Computed values

Q: What does PBE0-D3(BJ)/SMD//B3LYP-D4 give for F⁻-mediated splitting of SiH$_{2}$(OH)-Ge(GeH$_{3}$)$_{3}$ (SiGe model cluster) at its Si–Ge bond under aqueous conditions (3 further explicit waters, etchant at 1 mol/L, associative path) (remark: this method missed its lab check; ωB97M-V's barriers for Ge and SiGe are far above those from measured etch rates)?
A: The Gibbs free energy of activation ΔG‡ at 25 °C for the greatest climb from the reactants or any previously reached minimum is 52.6 kJ mol⁻¹ and the log10 of the pseudo-first-order Eyring rate constant per bond in s⁻¹ at 25 °C and 1 mol/L etchant is 3.6.

Task: estimate the ωB97M-V/SMD//B3LYP-D4 result for aqueous-phase H$_{3}$PO$_{4}$-mediated hydrolysis of the Si–N linkage in hydrogen-rich nitride or polysilazane modeled as the SiH(NH$_{2}$)$_{2}$-NHSiH$_{3}$ cluster (3 further explicit waters, etchant at 1 mol/L, associative path) (remark: this method missed its lab check; probably overstates the barrier, as another protonated group would leave first; ωB97M-V's Si-N barriers are far below those from measured etch rates).
Answer: Gibbs free energy of activation ΔG‡ at 25 °C for the greatest climb from the reactants or any previously reached minimum (whether or not on the path) 68.8 kJ mol⁻¹ and log10 of the pseudo-first-order Eyring rate constant per bond in s⁻¹ at 25 °C and 1 mol/L etchant 0.7

Task: estimate the ωB97M-V/SMD//B3LYP-D4 result for the aqueous cleavage of the In-O bond of In(OH)2(H2O)-OSn(OH)3 (a cluster model of an oxide of In, Ga, Zn or Sn, such as IGZO or ITO) by H3PO4 (3 further explicit waters, etchant at 1 mol/L, a path on which the metal first binds the new group) (remark: this method missed its lab check; the metal has fewer neighbors than in many solids, so may react far more easily than its film; the metal may hold too few waters; ωB97M-V's barriers on metals are below measured ones; forms with a further bridge, which can be much lower, were left out).
Answer: Gibbs free energy of activation ΔG‡ at 25 °C for the greatest climb from the reactants or any previously reached minimum 42.9 kJ mol⁻¹ and log10 of the pseudo-first-order Eyring rate constant per bond in s⁻¹ at 25 °C and 1 mol/L etchant 5.3

Task: estimate the ωB97M-V/C-PCM//B3LYP-D4 result for the aqueous cleavage of the In-N bond of In(OH)F(H2O)-NHIn(OH)2(H2O) (a cluster model of InN) by water (3 further explicit waters, in pure water, hydrolysis) (remark: this method missed its lab check; the metal has fewer neighbors than in many solids, so may react far more easily than its film; the metal may hold too few waters; ωB97M-V's barriers on metals are below measured ones; forms with a further bridge, which can be much lower, were left out).
Answer: Gibbs free energy of activation ΔG‡ at 25 °C for the greatest climb from the reactants or any previously reached minimum 70.8 kJ mol⁻¹ and log₁₀(k$_{TST}$/s⁻¹) per bond (pure H₂O, 25 °C) 0.4

Q: What does r2SCAN-D4/SMD//B3LYP-D4 give for the oxidation of the Ge–Ge bond in the germanium cluster model GeH(GeH$_{3}$)F–GeH$_{3}$ by peracetic acid in aqueous solution (3 further explicit waters, etchant at 1 mol/L, multistep oxidation) (remark: this method missed its lab check; ωB97M-V's barriers for Ge and SiGe are far above those from measured etch rates)?
A: The Gibbs free energy of activation ΔG‡ at 25 °C for the greatest climb from the reactants or any previously reached minimum is 69.7 kJ mol⁻¹ and the log10 of the pseudo-first-order Eyring rate constant per bond in s⁻¹ at 25 °C and 1 mol/L etchant is 0.6.

Task: estimate the PBE0-D3(BJ)/SMD//B3LYP-D4 result for rupture of the Zr–O linkage of Zr(OH)$_{3}$-OZr(OH)$_{3}$ (a molecular model of ZrO$_{2}$) in water on attack by HO$_{2}$⁻ (whose O–O linkage stays intact) (3 further explicit waters, etchant at 1 mol/L, a path on which the metal first binds the new group) (remark: this method missed its lab check; the metal has fewer neighbors than in many solids, so may react far more easily than its film; the metal may hold too few waters; ωB97M-V's barriers on metals are below measured ones; forms with a further bridge, which can be much lower, were left out).
Answer: Gibbs free energy of activation ΔG‡ at 25 °C for the greatest climb from the reactants or any previously reached minimum 43.3 kJ mol⁻¹ and log10 of the pseudo-first-order Eyring rate constant per bond in s⁻¹ at 25 °C and 1 mol/L etchant 5.2

Task: estimate the PBE0-D3(BJ)/SMD//B3LYP-D4 result for the aqueous cleavage of the In-O bond of In(OH)F(H2O)-OIn(OH)2(H2O) (a cluster model of In2O3) by OH⁻ (3 further explicit waters, etchant at 1 mol/L, hydrolysis) (remark: this method missed its lab check; the metal has fewer neighbors than in many solids, so may react far more easily than its film; the metal may hold too few waters; ωB97M-V's barriers on metals are below measured ones; forms with a further bridge, which can be much lower, were left out).
Answer: Gibbs free energy of activation ΔG‡ at 25 °C for the greatest climb from the reactants or any previously reached minimum 29.2 kJ mol⁻¹ and log10 of the pseudo-first-order Eyring rate constant per bond in s⁻¹ at 25 °C and 1 mol/L etchant 7.7

Q: What does r2SCAN-D4/SMD//B3LYP-D4 give for the aqueous cleavage of the Si-N bond of Si(NH2)2F-NHSiH3 (a cluster model of silicon nitride) by HF2⁻ (no further explicit waters, etchant at 1 mol/L, associative path) (remark: this method missed its lab check; probably overstates the barrier, as another protonated group would leave first; with so few waters the separated reactants lie too high, so the etchant seems too reactive; ωB97M-V's Si-N barriers are far below those from measured etch rates)?
A: The Gibbs free energy of activation ΔG‡ at 25 °C for the greatest climb from the reactants or any previously reached minimum (whether or not on the path) is 55.3 kJ mol⁻¹ and the log10 of the pseudo-first-order Eyring rate constant per bond in s⁻¹ at 25 °C and 1 mol/L etchant is 3.1.

Q: What does ωB97M-V/C-PCM//B3LYP-D4 give for Si–H oxidation in SiH(SiH$_{3}$)$_{2}$–H (Si cluster model) by H$_{2}$SO$_{5}$(aq) (3 further explicit waters, etchant at 1 mol/L, its parts already together, one-step oxidation) (remark: this method missed its lab check; B3LYP-D4 and ωB97M-V disagree, so the saddle may be misplaced; probably too high, as this functional overestimates saddles with a long O-O bond)?
A: The Gibbs free energy of activation ΔG‡ at 25 °C for the greatest climb from the reactants or any previously reached minimum is 153.8 kJ mol⁻¹ and the log10 of the Eyring rate constant per bond (s⁻¹) at 25 °C and 1 M preassociated etchant is -14.2.

Task: estimate the LC-ωPBE-D3(BJ)/SMD//B3LYP-D4 result for aqueous Si-Ge scission with OH⁻ as the etching species (Si(GeH$_{3}$)F$_{2}$-GeH$_{3}$ cluster for SiGe) (3 further explicit waters, etchant at 1 mol/L, associative path) (remark: this method missed its lab check; rough, as its top isn't a saddle; ωB97M-V's barriers for Ge and SiGe are far above those from measured etch rates).
Answer: Gibbs free energy of activation ΔG‡ at 25 °C for the greatest climb from the reactants or any previously reached minimum 44.8 kJ mol⁻¹ and log10 of the pseudo-first-order Eyring rate constant per bond in s⁻¹ at 25 °C and 1 mol/L etchant 4.9

Task: estimate the ωB97M-V/C-PCM//B3LYP-D4 result for the aqueous cleavage of the Si-O bond of Si(OH)3-OAl(OH)3⁻ (a cluster model of a silicate of Al) by F⁻ (3 further explicit waters, etchant at 1 mol/L, an alternative to the lowest path found, associative path) (remark: this method missed its lab check; continuum solvation is poor at so high a charge; the metal has fewer neighbors than in many solids, so may react far more easily than its film; the metal may hold too few waters; forms with a further bridge, which can be much lower, were left out).
Answer: Gibbs free energy of activation ΔG‡ at 25 °C for the greatest climb from the reactants or any previously reached minimum 101.4 kJ mol⁻¹

Task: estimate the ωB97M-V/C-PCM//B3LYP-D4 result for cleavage of the Si–O bond in Si(CH$_{3}$)(OH)$_{2}$-OH, a molecular model of low-k organosilicate glass, by aqueous HF (3 further explicit waters, etchant at 1 mol/L, associative path) (remark: this method missed its lab check).
Answer: Gibbs free energy of activation ΔG‡ at 25 °C for the greatest climb from the reactants or any previously reached minimum 76.1 kJ mol⁻¹ and log10 of the pseudo-first-order Eyring rate constant per bond in s⁻¹ at 25 °C and 1 mol/L etchant -0.5

Task: estimate the PBE0-D3(BJ)/SMD//B3LYP-D4 result for the aqueous cleavage of the Si-O bond of Si(OSiH3)(OH)2-OSiH3 (a cluster model of SiO2) by HF (no further explicit waters, etchant at 1 mol/L, an alternative to the lowest path found, associative path) (remark: this method missed its lab check).
Answer: Gibbs free energy of activation ΔG‡ at 25 °C for the greatest climb from the reactants or any previously reached minimum 102.6 kJ mol⁻¹

Q: What does ωB97M-V/SMD//B3LYP-D4 give for the aqueous cleavage of the Si-Si bond of SiH-Si at a corner of a ten-atom cage cut from silicon and capped with H, as on a (111) face (a cluster model of silicon) by F⁻ (3 further explicit waters, etchant at 1 mol/L, an alternative to the lowest path found, associative path) (remark: this method missed its lab check; rough, as a constrained structure stands in for a saddle)?
A: The Gibbs free energy of activation ΔG‡ at 25 °C for the greatest climb from the reactants or any previously reached minimum is 108.4 kJ mol⁻¹.

Q: What does PBE0-D3(BJ)/SMD//B3LYP-D4 give for the Si-N cleavage reaction in the SiN_x wet etch by aqueous HCl (model cluster Si(NH$_{2}$)$_{3}$-NHSiH$_{3}$) (3 further explicit waters, etchant at 1 mol/L, its parts already together, associative path) (remark: this method missed its lab check; probably overstates the barrier, as another protonated group would leave first; ωB97M-V's Si-N barriers are far below those from measured etch rates)?
A: The Gibbs free energy of activation ΔG‡ at 25 °C for the greatest climb from the reactants or any previously reached minimum (whether or not on the path) is 131.4 kJ mol⁻¹ and the log10 of the Eyring rate constant per bond (s⁻¹) at 25 °C and 1 M preassociated etchant is -10.2.

Task: estimate the ωB97M-V/SMD//B3LYP-D4 result for the aqueous cleavage of the Si-Si bond of SiH2(OH)-SiH2F (a cluster model of silicon) by water (3 further explicit waters, in pure water, associative path) (remark: this method missed its lab check).
Answer: Gibbs free energy of activation ΔG‡ at 25 °C for the greatest climb from the reactants or any previously reached minimum 99.5 kJ mol⁻¹ and log₁₀(k$_{TST}$/s⁻¹) per bond (pure H₂O, 25 °C) -4.6

Task: estimate the ωB97M-V/SMD//B3LYP-D4 result for the HF-aided reaction of Si(NHSiH$_{3}$)$_{2}$F-NHSiH$_{3}$ (SiN cluster model) with liquid water to break the Si-N bond (3 further explicit waters, etchant at 1 mol/L, an alternative to the lowest path found, associative path) (remark: this method missed its lab check; ωB97M-V's Si-N barriers are far below those from measured etch rates).
Answer: Gibbs free energy of activation ΔG‡ at 25 °C for the greatest climb from the reactants or any previously reached minimum 68.3 kJ mol⁻¹

Task: estimate the PBE0-D3(BJ)/SMD//B3LYP-D4 result for the aqueous oxidation of the Si-As bond of Si(OH)3-AsH2 (a cluster model of arsenic-doped silicon) by peracetic acid (3 further explicit waters, etchant at 1 mol/L, multistep oxidation) (remark: this method missed its lab check; B3LYP-D4 and ωB97M-V disagree, so the saddle may be misplaced).
Answer: Gibbs free energy of activation ΔG‡ at 25 °C for the greatest climb from the reactants or any previously reached minimum 66.4 kJ mol⁻¹ and log10 of the pseudo-first-order Eyring rate constant per bond in s⁻¹ at 25 °C and 1 mol/L etchant 1.2

Q: What does LC-ωPBE-D3(BJ)/SMD//B3LYP-D4 give for the reaction of F⁻(aq) with the low-k SiOCH model cluster SiF$_{3}$-CH$_{3}$ that breaks the Si–C bond (3 further explicit waters, etchant at 1 mol/L, an alternative to the lowest path found, associative path) (remark: this method missed its lab check; rough, as a constrained structure stands in for a saddle)?
A: The Gibbs free energy of activation ΔG‡ at 25 °C for the greatest climb from the reactants or any previously reached minimum is 129.6 kJ mol⁻¹.

Q: What does ωB97M-V/C-PCM//B3LYP-D4 give for Cl⁻-mediated splitting of WO$_{2}$(OH)-OWO$_{2}$OH (WO$_{3}$ model cluster) at its W–O bond under aqueous conditions (3 further explicit waters, etchant at 1 mol/L, a path on which the metal first binds the new group) (remark: this method missed its lab check; the metal has fewer neighbors than in many solids, so may react far more easily than its film; the metal may hold too few waters; ωB97M-V's barriers on metals are below measured ones; forms with a further bridge, which can be much lower, were left out)?
A: The Gibbs free energy of activation ΔG‡ at 25 °C for the greatest climb from the reactants or any previously reached minimum is 54.3 kJ mol⁻¹ and the log10 of the pseudo-first-order Eyring rate constant per bond in s⁻¹ at 25 °C and 1 mol/L etchant is 3.3.

Task: estimate the LC-ωPBE-D3(BJ)/SMD//B3LYP-D4 result for the aqueous oxidation of the Si-H bond of Si(OSiH3)3-H (a cluster model of silicon's native oxide) by H2O2 with H3O⁺ (3 further explicit waters, etchant at 1 mol/L, its parts already together, multistep oxidation) (remark: this method missed its lab check).
Answer: Gibbs free energy of activation ΔG‡ at 25 °C for the greatest climb from the reactants or any previously reached minimum 133.4 kJ mol⁻¹ and log10 of the Eyring rate constant per bond (s⁻¹) at 25 °C and 1 M preassociated etchant -10.6

Q: What does PBE0-D3(BJ)/SMD//B3LYP-D4 give for the aqueous cleavage of the Sb-O bond of Sb(OH)2-OSb(OH)2 (a cluster model of the native oxide of a III-V compound of Sb) by F⁻ (3 further explicit waters, etchant at 1 mol/L, an alternative to the lowest path found, associative path) (remark: this method missed its lab check; rough, as a constrained structure stands in for a saddle)?
A: The Gibbs free energy of activation ΔG‡ at 25 °C for the greatest climb from the reactants or any previously reached minimum is 64.1 kJ mol⁻¹.

Q: What does PBE0-D3(BJ)/SMD//B3LYP-D4 give for the aqueous cleavage of the Si-O bond of Si(OH)F2-OSiH3 (a cluster model of SiO2) by water (helped by H2PO4⁻) (3 further explicit waters, etchant at 1 mol/L, an alternative to the lowest path found, associative path) (remark: this method missed its lab check)?
A: The Gibbs free energy of activation ΔG‡ at 25 °C for the greatest climb from the reactants or any previously reached minimum is 37.0 kJ mol⁻¹.

Task: estimate the ωB97M-V/C-PCM//B3LYP-D4 result for the aqueous cleavage of the Si-Si bond of SiH-Si under the dimer of a nine-atom cage cut from Si(100) and capped with H (a cluster model of silicon) by HF (3 further explicit waters, etchant at 1 mol/L, direct path with no adduct) (remark: this method missed its lab check; rough, as its top isn't a saddle).
Answer: Gibbs free energy of activation ΔG‡ at 25 °C for the greatest climb from the reactants or any previously reached minimum 130.3 kJ mol⁻¹ and log10 of the pseudo-first-order Eyring rate constant per bond in s⁻¹ at 25 °C and 1 mol/L etchant -10.0